Calculated properties

According to HSE06 hybrid DFT, half-Heusler HfIrAs has a calculated lowest direct bandgap of 0.256 eV. According to DD-RSH-CAM+SOC, Y2BiSbSe6 (No. 6) (in the unit cell of Y2BiSbS6) has a calculated lowest direct bandgap of 0.893 eV.